Calculated properties

We ran DFT-r2SCAN on SrSn2Cl6·5H2O in C2/c, no. 15 and found that its r2SCAN gap without the coupling is 4.27 eV.
We ran DFT-r2SCAN on Au2Cs3O4 in C2, no. 5 and found that its r2SCAN gap without the coupling is 1.66 eV.
We ran DFT-r2SCAN on Sr2BiScO6 in R-3 and found that its r2SCAN gap without the coupling is 2.71 eV.
We ran DFT-r2SCAN on SrAl2Se2S2 in Cccm and found that its r2SCAN gap without the coupling is 3.95 eV.
We ran DFT-r2SCAN on AuSeO3 in P-1 and found that its r2SCAN gap without the coupling is 0.50 eV.
We ran DFT-r2SCAN on α-RuP4 in P21/c and found that its r2SCAN gap without the coupling is 0.96 eV. In experiments on it, the band gap is 0.38 eV (r, CdP4 type, powder, 300 to 500 K, thermal gap, twice the resistivity activation energy, resistivity vs temperature).
When CaP7 in P21/c, no. 14 is calculated with DFT-r2SCAN, the r2SCAN gap without the coupling is 1.19 eV.
When BaSbO2F in Cmcm, no. 63 is calculated with DFT-r2SCAN, the r2SCAN gap without the coupling is 3.30 eV.
When MgSrBaTe3 in Pnma, no. 62 is calculated with DFT-r2SCAN, the r2SCAN gap without the coupling is 1.96 eV.
We ran DFT-r2SCAN on Ba2Ge2Te5 in Pna21, no. 33 and found that its r2SCAN gap without the coupling is 0.98 eV.
When In3Ru in P42/mnm, no. 136 is calculated with DFT-r2SCAN, the r2SCAN gap without the coupling is 0.39 eV.
When InBrF2 in C2/m, no. 12 is calculated with DFT-r2SCAN, the r2SCAN gap without the coupling is 3.38 eV.
When LaSr2KTe4 in P2/m, no. 10 is calculated with DFT-r2SCAN, the r2SCAN gap without the coupling is 1.37 eV.
We ran DFT-r2SCAN on CdTl3Cs3Br8 in R-3m, no. 166 and found that its r2SCAN gap without the coupling is 3.54 eV.
We ran DFT-r2SCAN on InPtAgO4 in Imma, no. 74 and found that its r2SCAN gap without the coupling is 0.87 eV.
We ran DFT-r2SCAN on TiAgLaO4 in P4/nmm, no. 129 and found that its r2SCAN gap without the coupling is 1.93 eV.